{"compound": "BaFe2Si2 (101) surface", "space_group": "I4/mmm", "system": "3.8 Å slab", "method": "HSE06", "remark": "doubtful", "spin polarisation near the Fermi level [%]": 54.82}
{"compound": "Mg2Y4MnCrB2", "space_group": "I4/mmm", "method": "r2SCAN", "spin polarisation near the Fermi level [%]": -31.96, "shear modulus (Hill average) [GPa]": 48.46, "Young's modulus (Hill average) [GPa]": 116.8, "largest spin moment on one atom [μB]": 3.233, "Poisson's ratio (Hill average)": 0.205, "longitudinal speed of sound in a polycrystal [km/s]": 5.724}